{"compound": "freestanding HfO2 membrane with (001) faces and 6 cation layers, derived from the monoclinic P21/c polymorph", "system": "at -3% biaxial strain, bare", "method": "HSE06 on r²SCAN+rVV10 geometries", "remark": "not checked against measurements; the k-mesh can miss a band edge", "mean electron affinity χ of the two faces, referenced to the bulk conduction band minimum [eV]": 3.03}
{"compound": "freestanding Hf0.5Zr0.5O2 membrane with (011) faces and 8 cation layers, derived from the monoclinic P21/c polymorph", "system": "Hf and Zr in alternate planes, with 5 H2O taken up on each face per 38 Å² cell", "method": "r²SCAN+rVV10", "remark": "not checked against measurements; some molecules are loosely bound and turn easily; sensitive to the arrangement of H; the k-mesh can miss a band edge", "mean electron affinity χ of the two faces, referenced to the bulk conduction band minimum [eV]": 1.54}
{"compound": "c-ZrO2 (100) slab in vacuum (Fm-3m, 8 cation layers)", "system": "bare, held to its symmetry", "method": "HSE06 on r²SCAN+rVV10 geometries", "remark": "not checked against measurements; keeps its phase only while its symmetry is held; the k-mesh can miss a band edge", "mean electron affinity χ of the two faces, referenced to the bulk conduction band minimum [eV]": 3.69}
{"compound": "free-standing slab model of the anatase (I41/amd) TiO2 (100) surface containing 8 cation layers", "system": "2×1 cell, with 4 HF taken up on each face per 72 Å² cell", "method": "one-shot HSE06 on r²SCAN+rVV10 orbitals and geometries", "remark": "not checked against measurements; sensitive to the arrangement of H; one-shot gaps come out too wide in this compound; the k-mesh can miss a band edge", "electron affinity χ (two-surface average) [eV]": 4.45, "calculated E_gap (counting any surface states) [eV]": 4.28}
{"compound": "freestanding rutile-type SnO2 (P42/mnm) nanosheet with (101) faces and a thickness of 6 cation layers", "system": "with 1 × (O added as a peroxide) on each face per 27 Å² cell", "method": "one-shot HSE06 on r²SCAN+rVV10 orbitals and geometries", "remark": "not checked against measurements; a one-shot gap may be too wide; the k-mesh can miss a band edge", "electron affinity χ (two-surface average) [eV]": 6.44, "calculated E_gap (counting any surface states) [eV]": 2.12}
{"compound": "isolated slab of 8 cation layers cleaved from bulk α-Al2O3 (corundum, R-3c) along the (01-12) plane", "system": "indexed on a 4.8 × 4.8 × 13.0 Å cell, bare", "method": "one-shot HSE06 on r²SCAN+rVV10 orbitals and geometries", "remark": "not checked against measurements; the k-mesh can miss a band edge", "mean electron affinity χ of the two faces, referenced to the bulk conduction band minimum [eV]": -0.04}